Simulation summary

With TASK, we obtain for hydrogen interstitial near the heterointerface of an amorphous HfO2 film on amorphous Al2O3 (depth of 0.8 Å in amorphous Al2O3 from interface 2, 1 O neighbor(s) in charge state +1, 2 Hf neighbor(s) in charge state -1) (remark: one site in one model; shallow levels aren't counted; its depth differs with its charge) a stable charge state at the a-HfO2 VBM of 1 e and a stable charge state with the Fermi level at the conduction band minimum of a-HfO2 of -1 e.
Calculations on near-interfacial V_O in an amorphous HfO2/SiO2 bilayer, both layers amorphous (within a-SiO2, 3.1 Å beyond interface 1, first shell of 2 Si) with HSE (remark: one site in one model; shallow levels aren't counted) yield a stable charge state at the a-HfO2 VBM of 2 e and a stable charge state with the Fermi level at the conduction band minimum of a-HfO2 of -2 e.